Crystal	Space group	Method	Calculated energy gap [eV]
SnCu2Rb2Te4	Ibam	hybrid DFT (HSE06)	1.21
CuCdAlTe3	C222	hybrid DFT (HSE06)	1.73